Within r²SCAN with semicore states, a Ga atom (bonded to 4 O at 1.84 to 1.89 Å) in a-InGaZnO₄ at a low density of 5.53 g/cm³ (defect-free quenched configuration #4) (remark: such values missed their lab check; a learned potential made the glass) is found to have a ⁷¹Ga quadrupole coupling C_Q (eQV_zz/h) of 16.1 MHz.